DFT results

crystal  space group  case  functional  Seebeck coefficient at 900 K (doping 1e+18 per cm³) [μV/K]  Seebeck coefficient at 900 K (doping 1e+19 per cm³) [μV/K]  Seebeck coefficient at 900 K (doping 1e+20 per cm³) [μV/K]  Seebeck coefficient at 900 K (doping 1e+21 per cm³) [μV/K]
CaB12H12  C2/c  mobile electrons  HSE06 + SOC  -584  -386  -199  -73
GaBF4  Pnma  mobile electrons  r²SCAN + SOC  -693  -495  -300  -129